Simulation summary

monoclinic RuLiF5 (#15) / r2SCAN shifted to the HSE06 gap / refractive index n along [010] at λ = 589 nm: 1.66 / n (λ = 589 nm, E nearly ⊥ bc): 1.71 / RI at 589 nm (4° from the c axis): 1.85
C12H12Cl2N2Pt (C2/c) / r2SCAN+rVV10 shifted to the HSE06 gap / RI at 589 nm (vibration direction 3° from a): 1.65 / refractive index n along [010] at λ = 589 nm: 2.14 / refractive index at 589 nm nearly normal to the ab plane: 2.31
NiSeO3·2H2O (P21/c) / r2SCAN+U shifted to the HSE06 gap / RI at 589 nm (22° from the c axis): 1.73 / refractive index n along [010] at λ = 589 nm: 1.77 / RI at 589 nm (vibration direction 13° from a): 1.81 [observed: refractive index = 1.744 (ahlfeldite, at 589 nm, single value)]
orthorhombic indium tantalate (#60) / r2SCAN shifted to the HSE06 gap / index of refraction for a-polarized light (589 nm): 2.18 / refractive index n along [010] at λ = 589 nm: 2.17 / refractive index along the c axis at 589 nm: 2.16
monoclinic TiUK2S6 (#8) / r2SCAN shifted to the HSE06 gap / RI at 589 nm (18° from the c axis): 2.02 / refractive index n along [010] at λ = 589 nm: 2.61 / RI at 589 nm (vibration direction 27° from a): 2.70
monoclinic FeMg5O6 (#12) / r2SCAN+U shifted to the HSE06 gap / refractive index n along [010] at λ = 589 nm: 1.80 / RI at 589 nm (vibration direction 34° from a): 1.80 / RI at 589 nm (54° from the c axis): 1.81
triclinic C12H14Cl2N2OS (#2) / r2SCAN+rVV10 shifted to the HSE06 gap / RI at 589 nm (vibration direction 40° from a): 1.65 / RI at 589 nm (17° from the c axis): 1.87 / refractive index at 589 nm in a direction 33° from the b axis: 1.93
triclinic Zn2HgK2H6 (#2) / r2SCAN shifted to the HSE06 gap / refractive index at 589 nm in a direction 40° from the b axis: 1.85 / n (λ = 589 nm, E nearly ⊥ bc): 1.87 / RI at 589 nm (51° from the c axis): 2.01
triclinic Pb2HIO6 (#1) / r2SCAN shifted to the HSE06 gap / RI at 589 nm (vibration direction 50° from a): 2.09 / refractive index at 589 nm in a direction 27° from the b axis: 2.13 / RI at 589 nm (40° from the c axis): 2.14
Fr3CmSb2O6 (P-3m1) / r2SCAN shifted to the HSE06 gap / refractive index at 589 nm (E ⊥ c): 2.02 / refractive index along the c axis at 589 nm: 1.94
rhombohedral Co3CeNa2F12 (#166) / r2SCAN+U shifted to the HSE06 gap / refractive index at 589 nm (E ⊥ c): 1.48 / refractive index along the c axis at 589 nm: 1.50
monoclinic Ni3K2F8 (#12) / r2SCAN+U shifted to the HSE06 gap / n(589 nm) for E ⊥ bc: 1.45 / refractive index along the c axis at 589 nm: 1.46 / refractive index n along [010] at λ = 589 nm: 1.46